Calculations on an excess Ru atom in non-crystalline ZrO2 (q = +1, E_F = E_g/2 above the VBM, average of the lowest-energy sites of all cells) with r2SCAN+rVV10 on r2SCAN geometries (remark: not checked against measurements; a learned potential made the glass) yield a solution energy referenced to bulk Ru of 2.02 eV and an insertion energy relative to an isolated Ru atom of -4.65 eV.